First-principles data

| Compound | Symmetry | Method | Result |
|---|---|---|---|
| LiPtGa2 | Fm-3m, no. 225 | r2SCAN | interband part of Im ε(ω) at a photon energy of 3 eV 11; interband part of Im ε(ω) at a photon energy of 5 eV 6.1 |
| RhPt8Ga6 | R-3, no. 148 | r2SCAN | interband part of Im ε(ω) at a photon energy of 3 eV 11; interband part of Im ε(ω) at a photon energy of 5 eV 7.5 |
| Sc4Pd2Zn | R-3m | r2SCAN | interband part of Im ε(ω) at a photon energy of 3 eV 7.8; interband part of Im ε(ω) at a photon energy of 5 eV 6.2 |
| BaMgGa3 | I-4m2, no. 119 | r2SCAN | interband part of Im ε(ω) at a photon energy of 3 eV 16; interband part of Im ε(ω) at a photon energy of 5 eV 5.0 |
| Ag3Sc3AlSe8 | R-3m | r2SCAN | interband part of Im ε(ω) at a photon energy of 3 eV 4.8; interband part of Im ε(ω) at a photon energy of 5 eV 7.8 |
| SbP2O6 | Cmcm | r2SCAN | interband part of Im ε(ω) at a photon energy of 3 eV 0.01; interband part of Im ε(ω) at a photon energy of 5 eV 3.4 |
| HfZrAu4 | P4/mmm, no. 123 | r2SCAN | interband part of Im ε(ω) at a photon energy of 3 eV 14; interband part of Im ε(ω) at a photon energy of 5 eV 12 |
| Mg2Ir5B2P | P4/mbm, no. 127 | r2SCAN | interband part of Im ε(ω) at a photon energy of 0.5 eV 24; interband part of Im ε(ω) at a photon energy of 0.75 eV 26; interband part of Im ε(ω) at a photon energy of 1 eV 22; interband part of Im ε(ω) at a photon energy of 1.25 eV 16; interband part of Im ε(ω) at a photon energy of 1.5 eV 15; interband part of Im ε(ω) at a photon energy of 2 eV 16 |
| ScTaB4 | Immm, no. 71 | r2SCAN | interband part of Im ε(ω) at a photon energy of 0.5 eV 28; interband part of Im ε(ω) at a photon energy of 0.75 eV 33; interband part of Im ε(ω) at a photon energy of 1 eV 36; interband part of Im ε(ω) at a photon energy of 1.25 eV 36; interband part of Im ε(ω) at a photon energy of 1.5 eV 27; interband part of Im ε(ω) at a photon energy of 2 eV 21 |
| ErMgPd | P-62m, no. 189 | r2SCAN | interband part of Im ε(ω) at a photon energy of 3 eV 7.0; interband part of Im ε(ω) at a photon energy of 5 eV 4.9 |
| ThFe2Si2 | I4/mmm, no. 139 | r2SCAN | interband part of Im ε(ω) at a photon energy of 0.5 eV 48; interband part of Im ε(ω) at a photon energy of 0.75 eV 40; interband part of Im ε(ω) at a photon energy of 1 eV 32; interband part of Im ε(ω) at a photon energy of 1.25 eV 27; interband part of Im ε(ω) at a photon energy of 1.5 eV 23; interband part of Im ε(ω) at a photon energy of 2 eV 17 |
| MgAu2In | Pmmn, no. 59 | r2SCAN | interband part of Im ε(ω) at a photon energy of 0.5 eV 71; interband part of Im ε(ω) at a photon energy of 0.75 eV 53; interband part of Im ε(ω) at a photon energy of 1 eV 36; interband part of Im ε(ω) at a photon energy of 1.25 eV 27; interband part of Im ε(ω) at a photon energy of 1.5 eV 35; interband part of Im ε(ω) at a photon energy of 2 eV 23 |
| BaAl11 | I41/amd, no. 141 | r2SCAN | interband part of Im ε(ω) at a photon energy of 0.5 eV 244; interband part of Im ε(ω) at a photon energy of 0.75 eV 141; interband part of Im ε(ω) at a photon energy of 1 eV 95; interband part of Im ε(ω) at a photon energy of 1.25 eV 62; interband part of Im ε(ω) at a photon energy of 1.5 eV 47; interband part of Im ε(ω) at a photon energy of 2 eV 24 |
| Pd4Cu2Au3 | C2/m, no. 12 | r2SCAN | interband part of Im ε(ω) at a photon energy of 3 eV 10; interband part of Im ε(ω) at a photon energy of 5 eV 5.1 |
| La3HfN4 | Cmmm, no. 65 | r2SCAN | interband part of Im ε(ω) at a photon energy of 0.5 eV 6.3; interband part of Im ε(ω) at a photon energy of 0.75 eV 3.3; interband part of Im ε(ω) at a photon energy of 1 eV 0.94; interband part of Im ε(ω) at a photon energy of 1.25 eV 0.68; interband part of Im ε(ω) at a photon energy of 1.5 eV 1.8; interband part of Im ε(ω) at a photon energy of 2 eV 2.6 |
| Mg2AuIn2 | I4/mmm | r2SCAN | interband part of Im ε(ω) at a photon energy of 3 eV 4.4; interband part of Im ε(ω) at a photon energy of 5 eV 1.5 |
| Er3Ni6Si2 | Im-3m, no. 229 | r2SCAN | interband part of Im ε(ω) at a photon energy of 3 eV 10; interband part of Im ε(ω) at a photon energy of 5 eV 7.3 |
| Y6SnSb5 | C2/m, no. 12 | r2SCAN+rVV10 | interband part of Im ε(ω) at a photon energy of 3 eV 10; interband part of Im ε(ω) at a photon energy of 5 eV 9.8 |
| HfTi3C2S2 | P3m1 | r2SCAN | interband part of Im ε(ω) at a photon energy of 3 eV 9.2; interband part of Im ε(ω) at a photon energy of 5 eV 12 |
| Th7Ir3 | P63mc, no. 186 | r2SCAN | interband part of Im ε(ω) at a photon energy of 0.5 eV 166; interband part of Im ε(ω) at a photon energy of 0.75 eV 107; interband part of Im ε(ω) at a photon energy of 1 eV 71; interband part of Im ε(ω) at a photon energy of 1.25 eV 46; interband part of Im ε(ω) at a photon energy of 1.5 eV 36; interband part of Im ε(ω) at a photon energy of 2 eV 22 |
| La3Ge5 | P-62c | r2SCAN | interband part of Im ε(ω) at a photon energy of 3 eV 13; interband part of Im ε(ω) at a photon energy of 5 eV 9.0 |
| Sc3Pd2Ga7 | Cmmm, no. 65 | r2SCAN | interband part of Im ε(ω) at a photon energy of 3 eV 12; interband part of Im ε(ω) at a photon energy of 5 eV 9.4 |
| Zr2Nb2Ru | I4/mmm, no. 139 | r2SCAN | interband part of Im ε(ω) at a photon energy of 3 eV 19; interband part of Im ε(ω) at a photon energy of 5 eV 14 |
| Sc2RuInC | P4/mmm, no. 123 | r2SCAN | interband part of Im ε(ω) at a photon energy of 0.5 eV 21; interband part of Im ε(ω) at a photon energy of 0.75 eV 14; interband part of Im ε(ω) at a photon energy of 1 eV 16; interband part of Im ε(ω) at a photon energy of 1.25 eV 19; interband part of Im ε(ω) at a photon energy of 1.5 eV 21; interband part of Im ε(ω) at a photon energy of 2 eV 17 |
| LaTh3N4 | Cmmm | r2SCAN | interband part of Im ε(ω) at a photon energy of 0.5 eV 46; interband part of Im ε(ω) at a photon energy of 0.75 eV 9.7; interband part of Im ε(ω) at a photon energy of 1 eV 3.2; interband part of Im ε(ω) at a photon energy of 1.25 eV 1.4; interband part of Im ε(ω) at a photon energy of 1.5 eV 0.72; interband part of Im ε(ω) at a photon energy of 2 eV 1.3 |
| AcRhSbO | P4/nmm, no. 129 | r2SCAN | interband part of Im ε(ω) at a photon energy of 0.5 eV 7.2; interband part of Im ε(ω) at a photon energy of 0.75 eV 7.6; interband part of Im ε(ω) at a photon energy of 1 eV 7.7; interband part of Im ε(ω) at a photon energy of 1.25 eV 3.1; interband part of Im ε(ω) at a photon energy of 1.5 eV 2.5; interband part of Im ε(ω) at a photon energy of 2 eV 13 |
| Pd3Zn2Al | P-3m1, no. 164 | r2SCAN | interband part of Im ε(ω) at a photon energy of 3 eV 6.1; interband part of Im ε(ω) at a photon energy of 5 eV 8.1 |
| Y3ZrNi8 | R3m | r2SCAN | interband part of Im ε(ω) at a photon energy of 3 eV 15; interband part of Im ε(ω) at a photon energy of 5 eV 7.8 |
| La3Ru2Al3 | C2/m, no. 12 | r2SCAN | interband part of Im ε(ω) at a photon energy of 3 eV 13; interband part of Im ε(ω) at a photon energy of 5 eV 7.4 |
| CaPd2P2 | P4/nmm | r2SCAN | interband part of Im ε(ω) at a photon energy of 0.5 eV 58; interband part of Im ε(ω) at a photon energy of 0.75 eV 43; interband part of Im ε(ω) at a photon energy of 1 eV 37; interband part of Im ε(ω) at a photon energy of 1.25 eV 30; interband part of Im ε(ω) at a photon energy of 1.5 eV 23; interband part of Im ε(ω) at a photon energy of 2 eV 9.6 |
| Y5Pd4Ga | P4/mmm, no. 123 | r2SCAN | interband part of Im ε(ω) at a photon energy of 3 eV 6.6; interband part of Im ε(ω) at a photon energy of 5 eV 9.5 |
| Y4Pt2In5 | P2/m, no. 10 | r2SCAN | interband part of Im ε(ω) at a photon energy of 0.5 eV 86; interband part of Im ε(ω) at a photon energy of 0.75 eV 49; interband part of Im ε(ω) at a photon energy of 1 eV 35; interband part of Im ε(ω) at a photon energy of 1.25 eV 29; interband part of Im ε(ω) at a photon energy of 1.5 eV 21; interband part of Im ε(ω) at a photon energy of 2 eV 15 |